First-principles data

At the r2SCAN+rVV10 level, the reaction Al(CH3)3(g) → Al(CH3)2* + CH3* (dissociative adsorption) at neighbouring atoms of two dimers in one row (bare Si and bare Si) on otherwise H-covered Si(001)-2×1 (2.36 nm² cell) shows a length of the new Al-Si bond in the product of 2.46 Å and a length of the new C-Si bond in the product of 1.89 Å.